{"formula": "pristine (0001) facet of α-phase Al2O3", "case": "surface Al atom (bonded to 3 O, and to F of the adsorbate; 0.6 Å above the adsorbate-free surface's top heavy atom) beside intact adsorbed WF6, surface coverage 0.73 nm⁻²", "xc": "r²SCAN on r²SCAN+rVV10 geometries", "remark": "partly dissociated, with a bond stretched by over 18%; at best metastable, as a reacted form is lower; a bond of the surface opens", "atoms-in-molecules (AIM) charge on Al in the ground state [e]": 2.49, "Q_Bader of Al (final state, incl. core-hole charge) [e]": 2.98}
{"formula": "gaseous HfPh(NMe2)3", "xc": "PBE0-D3(BJ)", "dipole moment μ [D]": 1.69, "HOMO level [eV]": -6.14, "calculated H-L gap [eV]": 5.69, "ZPE [kJ mol⁻¹]": 876.2, "standard molar entropy at 298 K [J/(mol K)]": 645, "harmonic ν̃ of the most intense IR band [cm-1]": 2969}